DFT results

the calcium yttrium aluminum oxide CaYAlO4 [No. 107] was studied in r²SCAN, where its crystallographic density Dx equals 4.67 g cm⁻³, its E_hull (compound itself excluded from the hull) equals 16 meV/atom and its cohesive energy of the solid equals 6.52 eV per atom. SbAsSe3 [No. 14] was studied in r2SCAN+rVV10, where its crystallographic density Dx equals 5.22 g cm⁻³, its E_hull (compound itself excluded from the hull) equals 18 meV/atom and its cohesive energy of the solid equals 2.99 eV per atom. Sr4ZrO6 [R-3c] was studied in r²SCAN, where its crystallographic density Dx equals 5.15 g cm⁻³, its E_hull (compound itself excluded from the hull) equals 66 meV/atom and its cohesive energy of the solid equals 5.91 eV per atom. Within r²SCAN, Ca4OF6 [No. 137] is found to have a crystallographic density Dx of 3.05 g cm⁻³, an E_hull (compound itself excluded from the hull) of 26 meV/atom and a cohesive energy of the solid of 5.53 eV per atom. the hafnium titanium nitride HfTi3N4 [No. 65] was studied in r²SCAN, where its crystallographic density Dx equals 7.80 g cm⁻³, its E_hull (compound itself excluded from the hull) equals 31 meV/atom, its cohesive energy of the solid equals 6.85 eV per atom and its Fermi-level density of states equals 0.41 per eV per atom. the silver palladium sulfide AgPd3S4 [No. 84] was studied in r2SCAN+rVV10, where its crystallographic density Dx equals 6.38 g cm⁻³, its E_hull (compound itself excluded from the hull) equals 23 meV/atom, its cohesive energy of the solid equals 3.94 eV per atom and its Fermi-level density of states equals 0.27 per eV per atom. Within r²SCAN, the hafnium zirconium nitride Hf5ZrN5 [No. 12] is found to have a crystallographic density Dx of 12.54 g cm⁻³, an E_hull (compound itself excluded from the hull) of 48 meV/atom, a cohesive energy of the solid of 7.38 eV per atom and a Fermi-level density of states of 0.31 per eV per atom. AgAlGeO4 [No. 161] was studied in r²SCAN, where its crystallographic density Dx equals 3.34 g cm⁻³, its E_hull (compound itself excluded from the hull) equals 97 meV/atom and its cohesive energy of the solid equals 5.03 eV per atom. BiTe2S6 [No. 12] was studied in vdW-DF-cx, where its crystallographic density Dx equals 5.02 g cm⁻³, its E_hull (compound itself excluded from the hull) equals 95 meV/atom and its Fermi-level density of states equals 0.60 per eV per atom. double perovskite Ba2ScTaO6 [No. 225] was studied in r²SCAN, where its crystallographic density Dx equals 7.09 g cm⁻³, its E_hull (compound itself excluded from the hull) equals -104 meV/atom and its cohesive energy of the solid equals 6.79 eV per atom. Within r²SCAN, intermetallic Mg4NiIn [No. 123] is found to have a crystallographic density Dx of 3.84 g cm⁻³, an E_hull (compound itself excluded from the hull) of 74 meV/atom, a cohesive energy of the solid of 2.37 eV per atom and a Fermi-level density of states of 0.39 per eV per atom. Within r²SCAN, the zirconium nitride Zr7N8 [No. 2] is found to have a crystallographic density Dx of 6.57 g cm⁻³, an E_hull (compound itself excluded from the hull) of 3 meV/atom, a cohesive energy of the solid of 7.09 eV per atom and a Fermi-level density of states of 0.23 per eV per atom.